First-principles data

When tetragonal MgNbPt2 (P4/mmm) is calculated with DFT (PBEsol), the computed band-gap energy is 0.00 eV.
When hexagonal U2NiZnSn2 (P-6m2) ((0001) in-plane biaxial strain of +3%, no out-of-plane cell relaxation) is calculated with WC, the mean density of states in a window of roughly ±0.2 eV centred on E_F is 1.407 states/eV per atom, the spin polarization P close to the Fermi level is 35.88 % and the maximum site-projected spin moment is 2.091 Bohr magnetons.
We ran r²SCAN+D3(BJ) on triclinic C24H18N6 (P-1) (pressure: 0.5 GPa) and found that its computed band-gap energy is 0.20 eV.
When orthorhombic Ni3Au2AgPb2 (Amm2) is calculated with DFT (PBEsol), the mean atomic volume is 17.5 Å³ per atom.
We ran optB86b-vdW on cubic CuCr4AlSe8 (F-43m) and found that its computed band-gap energy is 0.00 eV.
When monoclinic Ga4B2N4AsP (Cm) is calculated with DFT-LDA, the harmonic average of the effective mass of holes over crystal directions is 0.305 m_0.
We ran hybrid DFT (HSE06) on CdGa2O4 (R3m) and found that its mean atomic volume is 11.4 Å³ per atom.
When orthorhombic BaSr2O3 (Immm) (Imm2-ordered) is calculated with RPA@r²SCAN, the total energy with respect to the Immm-ordered phase is -0.237 meV per atom.
We ran PET-OMAD-S (machine-learned potential) on tetragonal W2Ru (I4/mmm) and found that its mean atomic volume is 15.2 Å³ per atom.
We ran HSE06+D3(BJ) on monoclinic C6H4Br2O2Se (Pc) (pressure: 1 GPa) and found that its average electron effective mass is 1.08 m_0.
When rhombohedral SnPb4Se5 (R-3m) (-1.2% [1-100] uniaxial strain) is calculated with GFN1-xTB (tight binding), the mean atomic volume is 25.1 Å³ per atom.
When monoclinic Sr2MgCl6 (C2/m) is calculated with SOGGA (remark: doubtful), the harmonic average of the effective mass of holes over crystal directions is 2.168 m_0.